Calculated properties

monoclinic VSeO₄ in P2₁/c, spins alternating (010) planes by PBE (remark: doubtful: it includes the strain energy of another functional's geometry) -> energy relative to the ferromagnetic start 1.10 meV per V atom
rhombohedral ScNb in R3̄m by PBE -> density of states within about 0.2 eV of the Fermi level 1.327 states/eV per atom, mean Fermi velocity 3.891 10⁵ m/s
monoclinic NbSnPtS₆ in Cm, -2.4% biaxial strain in the (010) plane by vdW-DF-cx -> density of states within about 0.2 eV of the Fermi level 0.428 states/eV per atom
rhombohedral SnSi₃ in R3m by GFN1-xTB (tight binding) (remark: without LO-TO splitting) -> highest zone-center phonon 457 cm⁻¹
cubic AlN in F4̄3m by MACE-MPA-0 (machine-learned potential) -> formation energy -1.45 eV per atom; vs measured: AlN (wurtzite, P63mc): formation enthalpy = -318.4 kJ/mol (300 K)
3C-SiC in F4̄3m, +3% uniaxial strain along [110], other dimensions held by LDA (VWN) -> electron effective mass 0.30 electron masses; vs measured: unstrained SiC (zincblende, F-43m): electron mass = 0.31 m_e
trigonal NbMoN₂ in P3̄m1 by LDA -> density of states within about 0.2 eV of the Fermi level 0.374 states/eV per atom, mean Fermi velocity 6.297 10⁵ m/s
orthorhombic Co₅AgF₁₂ in Cmmm by r2SCAN -> magnetic moment 0.18 μB per atom